First-principles data

compound  space group  case  functional  p-type Seebeck coefficient S (10¹⁹ cm⁻³, 300 K, AMSET) [uV/K]  maximum p-type power factor at room temperature from AMSET [μW/(cm K²)]  p-type PF_max (AMSET, best axis, 300 K) [μW/(cm K²)]  p-type power factor anisotropy at room temperature (AMSET, best-axis peak over worst-axis value at the same doping)  figure of merit zT at room temperature and optimal hole doping, using an assumed value of κ_l
monoclinic AgInTeSe  Cc  temperature: 300, bands: hse06, carriers: holes, doping: 19  AMSET without the carriers' screening of phonons (r2SCAN's bands fitted to HSE06's, with spin-orbit coupling)  224  7.6  7.7  1.0  0.16
monoclinic calcium scandium telluride (CaSc2Te4)  C2/m  temperature: 300, bands: hse06, carriers: holes, doping: 19  AMSET without the carriers' screening of phonons (r2SCAN's bands fitted to HSE06's, with spin-orbit coupling)  148  3.0  4.5  4.0  0.08
tetragonal Cu2BeSiTe4  I-4  temperature: 300, bands: hse06, carriers: holes, doping: 19  AMSET without the carriers' screening of phonons (r2SCAN's bands fitted to HSE06's, with spin-orbit coupling)  237  17.3  17.9  1.1  0.37